MgSr2RaSi2O8 (space group P-3m1, No. 164); r2SCAN; 3p orbital population per Si atom (occupied states) 0.9; silicon 3p band centre (filled states only, valence band top at zero) -3.61 eV; 2p orbital population per O atom (occupied states) 5.3; oxygen 2p band centre (filled states only, valence band top at zero) -2.12 eV
PdNb2Si2 (space group C2/m, No. 12); r2SCAN; 4d orbital population per Nb atom (occupied states) 4.4; band center ε_4d − E_F of occupied Nb states -2.65 eV; 4d orbital population per Pd atom (occupied states) 9.2; band center ε_4d − E_F of occupied Pd states -4.69 eV; 3p orbital population per Si atom (occupied states) 2.8; band center ε_3p − E_F of occupied Si states -4.30 eV
Sn(IO3)4 (space group P-1); r2SCAN+rVV10; 2p orbital population per O atom (occupied states) 4.9; oxygen 2p band centre (filled states only, valence band top at zero) -2.45 eV
Al2GaV (space group I-4m2, No. 119); r2SCAN; 3d orbital population per V atom (occupied states) 4.2; band center ε_3d − E_F of occupied V states -1.63 eV; 4s orbital population per Ga atom (occupied states) 1.0; band center ε_4s − E_F of occupied Ga states -7.32 eV; 4p orbital population per Ga atom (occupied states) 2.4; band center ε_4p − E_F of occupied Ga states -4.14 eV
sodium gadolinium tungstate (NaGdW2O8) (space group I-4, No. 82); r2SCAN; 5d orbital population per Gd atom (occupied states) 1.1; gadolinium 5d band centre (filled states only, valence band top at zero) -3.06 eV; 4f orbital population per Gd atom (occupied states) 7.1; gadolinium 4f band centre (filled states only, valence band top at zero) -2.31 eV; 5d orbital population per W atom (occupied states) 3.1; tungsten 5d band centre (filled states only, valence band top at zero) -3.78 eV
bcc zirconium; r2SCAN; 4d orbital population per Zr atom (occupied states) 3.1; band center ε_4d − E_F of occupied Zr states -1.19 eV
W3MoFe8 (space group P3m1); r2SCAN; 5d orbital population per W atom (occupied states) 5.1; band center ε_5d − E_F of occupied W states -2.64 eV; 4d orbital population per Mo atom (occupied states) 5.4; band center ε_4d − E_F of occupied Mo states -2.48 eV; 3d orbital population per Fe atom (occupied states) 6.7; band center ε_3d − E_F of occupied Fe states -2.83 eV
TaCoLaBaO6 (space group Cm, No. 8); r2SCAN+U; 3d orbital population per Co atom (occupied states) 7.2; cobalt 3d band centre (filled states only, valence band top at zero) -2.52 eV; 5d orbital population per Ta atom (occupied states) 2.4; tantalum 5d band centre (filled states only, valence band top at zero) -4.13 eV; 2p orbital population per O atom (occupied states) 5.0; oxygen 2p band centre (filled states only, valence band top at zero) -2.72 eV